First-principles data

At the r2SCAN meta-GGA level, Cs1 F6 Ga3 O6 Se2 (space group P6_3mc) shows a rms displacement along one axis at 298 K (Cs) of 0.150 Å, a rms displacement along one axis at 298 K (Ga) of 0.088 Å, a rms displacement along one axis at 298 K (Se) of 0.092 Å, a rms displacement along one axis at 298 K (O) of 0.114 Å and a rms displacement along one axis at 298 K (F) of 0.116 Å.

According to r2SCAN meta-GGA, Cr5 Cu1 Se8 (space group F-43m) has a rms displacement along one axis at 298 K (Cu) of 0.108 Å, a rms displacement along one axis at 298 K (Cr) of 0.093 Å and a rms displacement along one axis at 298 K (Se) of 0.095 Å.

At the r2SCAN meta-GGA level, chalcopyrite BeSnP2 shows a rms displacement along one axis at 298 K (Be) of 0.091 Å, a rms displacement along one axis at 298 K (Sn) of 0.080 Å and a rms displacement along one axis at 298 K (P) of 0.080 Å.

At the r2SCAN+rVV10 level, Sb1 Sc2 Te1 (space group P6_3/mmc) shows a rms displacement along one axis at 298 K (Sc) of 0.095 Å, a rms displacement along one axis at 298 K (Sb) of 0.085 Å and a rms displacement along one axis at 298 K (Te) of 0.084 Å.

According to r2SCAN meta-GGA, Sc1 Si1 Sm1 (space group I4/mmm) has a rms displacement along one axis at 298 K (Sm) of 0.080 Å, a rms displacement along one axis at 298 K (Sc) of 0.090 Å and a rms displacement along one axis at 298 K (Si) of 0.083 Å.

At the r2SCAN meta-GGA level, forsterite (Mg2SiO4) (space group Pnma) shows a rms displacement along one axis at 298 K (Mg) of 0.071 Å, a rms displacement along one axis at 298 K (Si) of 0.058 Å and a rms displacement along one axis at 298 K (O) of 0.071 Å.

At the r2SCAN meta-GGA level, ordered Ag2Te0.5Se2.5 (space group I4/m) shows a rms displacement along one axis at 298 K (Ag) of 0.124 Å, a rms displacement along one axis at 298 K (Te) of 0.101 Å and a rms displacement along one axis at 298 K (Se) of 0.142 Å.

According to r2SCAN+rVV10, Ba1 S4 Sr1 V1 (space group P2_1/m) has a rms displacement along one axis at 298 K (Ba) of 0.118 Å, a rms displacement along one axis at 298 K (Sr) of 0.130 Å, a rms displacement along one axis at 298 K (V) of 0.105 Å and a rms displacement along one axis at 298 K (S) of 0.130 Å.

At the r2SCAN meta-GGA level, Na2 O4 Si1 Zn1 (space group Pna2_1) shows a rms displacement along one axis at 298 K (Na) of 0.129 Å, a rms displacement along one axis at 298 K (Zn) of 0.091 Å, a rms displacement along one axis at 298 K (Si) of 0.079 Å and a rms displacement along one axis at 298 K (O) of 0.108 Å.

At the r2SCAN+rVV10 level, Hf1 Mn1 Se5 Sr2 (space group Cmc2_1) shows a rms displacement along one axis at 298 K (Sr) of 0.121 Å, a rms displacement along one axis at 298 K (Mn) of 0.126 Å, a rms displacement along one axis at 298 K (Hf) of 0.103 Å and a rms displacement along one axis at 298 K (Se) of 0.105 Å.

At the r2SCAN meta-GGA level, Ca1 O11 P2 Ta2 (space group C2/c) shows a rms displacement along one axis at 298 K (Ca) of 0.090 Å, a rms displacement along one axis at 298 K (Ta) of 0.062 Å, a rms displacement along one axis at 298 K (P) of 0.064 Å and a rms displacement along one axis at 298 K (O) of 0.094 Å.

According to r2SCAN+U, Ba1 Cr1 F6 In1 (space group P3m1) has a rms displacement along one axis at 298 K (Ba) of 0.115 Å, a rms displacement along one axis at 298 K (In) of 0.145 Å, a rms displacement along one axis at 298 K (Cr) of 0.094 Å and a rms displacement along one axis at 298 K (F) of 0.136 Å.

At the r2SCAN meta-GGA level, La6MgGe2S14 (space group P3) shows a rms displacement along one axis at 298 K (La) of 0.088 Å, a rms displacement along one axis at 298 K (Mg) of 0.100 Å, a rms displacement along one axis at 298 K (Ge) of 0.086 Å and a rms displacement along one axis at 298 K (S) of 0.094 Å.

At the r2SCAN+U level, Bi1 Mn1 O6 Sb1 (space group P-31c) shows a rms displacement along one axis at 298 K (Bi) of 0.077 Å, a rms displacement along one axis at 298 K (Mn) of 0.061 Å, a rms displacement along one axis at 298 K (Sb) of 0.060 Å and a rms displacement along one axis at 298 K (O) of 0.082 Å.

At the r2SCAN meta-GGA level, CsCl-type IrGa (space group Pm-3m) shows a rms displacement along one axis at 298 K (Ir) of 0.066 Å and a rms displacement along one axis at 298 K (Ga) of 0.067 Å.

At the r2SCAN+U level, Ba1 Ni2 O8 V2 (space group R-3) shows a rms displacement along one axis at 298 K (Ba) of 0.101 Å, a rms displacement along one axis at 298 K (Ni) of 0.074 Å, a rms displacement along one axis at 298 K (V) of 0.069 Å and a rms displacement along one axis at 298 K (O) of 0.091 Å.

At the r2SCAN meta-GGA level, PuH2CP2O6 (space group C2/m) shows a rms displacement along one axis at 298 K (Pu) of 0.073 Å, a rms displacement along one axis at 298 K (H) of 0.165 Å, a rms displacement along one axis at 298 K (C) of 0.092 Å, a rms displacement along one axis at 298 K (P) of 0.077 Å and a rms displacement along one axis at 298 K (O) of 0.100 Å.

According to r2SCAN meta-GGA, Ni4GeSi3 (space group P21/m) has a rms displacement along one axis at 298 K (Ni) of 0.069 Å, a rms displacement along one axis at 298 K (Ge) of 0.069 Å and a rms displacement along one axis at 298 K (Si) of 0.072 Å.

According to r2SCAN+U, FeAs2O6 (space group C2/m) has a rms displacement along one axis at 298 K (Fe) of 0.073 Å, a rms displacement along one axis at 298 K (As) of 0.057 Å and a rms displacement along one axis at 298 K (O) of 0.069 Å.

According to r2SCAN+rVV10, Tl2PtCl6 (space group Fm-3m) has a rms displacement along one axis at 298 K (Tl) of 0.176 Å, a rms displacement along one axis at 298 K (Pt) of 0.106 Å and a rms displacement along one axis at 298 K (Cl) of 0.150 Å.

According to r2SCAN+rVV10, Sc1 Sr1 Te4 Y1 (space group P2/m) has a rms displacement along one axis at 298 K (Sr) of 0.111 Å, a rms displacement along one axis at 298 K (Y) of 0.106 Å, a rms displacement along one axis at 298 K (Sc) of 0.102 Å and a rms displacement along one axis at 298 K (Te) of 0.103 Å.

According to r2SCAN meta-GGA, alpha-PbO2-type SnO2 (space group Pbcn) has a rms displacement along one axis at 298 K (Sn) of 0.054 Å and a rms displacement along one axis at 298 K (O) of 0.071 Å.

According to r2SCAN+rVV10, wurtzite InP has a rms displacement along one axis at 298 K (In) of 0.101 Å and a rms displacement along one axis at 298 K (P) of 0.095 Å.

According to r2SCAN meta-GGA, Sc1 Se2 (space group C2/m) has a rms displacement along one axis at 298 K (Sc) of 0.100 Å and a rms displacement along one axis at 298 K (Se) of 0.103 Å.

According to r2SCAN meta-GGA, Be2 O4 Si1 (space group R-3) has a rms displacement along one axis at 298 K (Be) of 0.068 Å, a rms displacement along one axis at 298 K (Si) of 0.054 Å and a rms displacement along one axis at 298 K (O) of 0.065 Å.

According to r2SCAN+rVV10, CdI2-type MgI2 (space group P-3m1) has a rms displacement along one axis at 298 K (Mg) of 0.143 Å and a rms displacement along one axis at 298 K (I) of 0.131 Å.

At the r2SCAN+U level, Cl2 Fe2 O4 Sr3 (space group I4/mmm) shows a rms displacement along one axis at 298 K (Sr) of 0.085 Å, a rms displacement along one axis at 298 K (Fe) of 0.074 Å, a rms displacement along one axis at 298 K (O) of 0.092 Å and a rms displacement along one axis at 298 K (Cl) of 0.108 Å.

At the r2SCAN meta-GGA level, Ba1 O6 Ta2 (space group Pbam) shows a rms displacement along one axis at 298 K (Ba) of 0.107 Å, a rms displacement along one axis at 298 K (Ta) of 0.059 Å and a rms displacement along one axis at 298 K (O) of 0.089 Å.

According to r2SCAN meta-GGA, Cu3 F7 Na1 (space group C2/c) has a rms displacement along one axis at 298 K (Na) of 0.146 Å, a rms displacement along one axis at 298 K (Cu) of 0.096 Å and a rms displacement along one axis at 298 K (F) of 0.130 Å.

At the r2SCAN meta-GGA level, tetragonal PdF2 shows a rms displacement along one axis at 298 K (Pd) of 0.084 Å and a rms displacement along one axis at 298 K (F) of 0.122 Å.

At the r2SCAN meta-GGA level, Ca1 Ni1 Si2 (space group Cmcm) shows a rms displacement along one axis at 298 K (Ca) of 0.081 Å, a rms displacement along one axis at 298 K (Ni) of 0.079 Å and a rms displacement along one axis at 298 K (Si) of 0.082 Å.

According to r2SCAN+rVV10, Ga2 Se2 Te2 Zn1 (space group P1) has a rms displacement along one axis at 298 K (Zn) of 0.118 Å, a rms displacement along one axis at 298 K (Ga) of 0.107 Å, a rms displacement along one axis at 298 K (Te) of 0.104 Å and a rms displacement along one axis at 298 K (Se) of 0.105 Å.